Calculated properties

Q: What does r2SCAN give for HgPdP2O7 in C2/c?
A: The r2SCAN-calculated gap in the absence of spin-orbit effects is 1.76 eV.

Q: What does r2SCAN give for LiCaNpO5 in No. 15?
A: The r2SCAN-calculated gap in the absence of spin-orbit effects is 1.16 eV.

Task: estimate the r2SCAN result for RbLiTiS3 in No. 15.
Answer: r2SCAN-calculated gap in the absence of spin-orbit effects 1.43 eV

Task: estimate the r2SCAN result for BaSiF6 in No. 225.
Answer: r2SCAN-calculated gap in the absence of spin-orbit effects 7.77 eV

Task: estimate the r2SCAN result for MgGa2O4 in No. 8.
Answer: r2SCAN-calculated gap in the absence of spin-orbit effects 3.47 eV

Q: What does r2SCAN give for C32H30Fe2N4O2 in No. 2?
A: The r2SCAN-calculated gap in the absence of spin-orbit effects is 2.59 eV.

Q: What does r2SCAN give for C6H5N5 in P-1?
A: The r2SCAN-calculated gap in the absence of spin-orbit effects is 3.89 eV.

Q: What does r2SCAN give for CsSO3Cl in No. 14?
A: The r2SCAN-calculated gap in the absence of spin-orbit effects is 4.99 eV.